DFT results

crystal & symmetry & system & method & remark & result \\
\hline
α-quartz SiO2 & P3221 & N on O's site next to interstitial F, net spin 1 μB at charge -1 and 0 μB at charge -2 & hybrid DFT (HSE06) & it has rearranged away from the named sites; the pair isn't bound at some charges; other motions may carry the capture; one vibration describes it poorly; such barriers missed their lab check, and real ones can be far lower & Marcus hole-capture barrier, q = -2 0.93 eV \\
diffusion of the interstitial H along the coincidence interface of Si-terminated CoSi2(111) with Si-terminated 3C-SiC(111) & - & matched at 9:13 surface cells, rotated by 13.9°, SiC strained by 1.5% and 1.5% & RPBE & the same calculation in r2SCAN missed its lab check; an idealized interface & segregation energy referenced to the identical defect in bulk CoSi$_2$ (negative values favor segregation) -1.05 eV \\